First-principles data

Li$_2$AgGeF$_8$ in Cmmm
functional: r2SCAN
F 2p orbital occupancy per atom: 5.6
occupied F 2p band centre relative to the VBM: -3.31 eV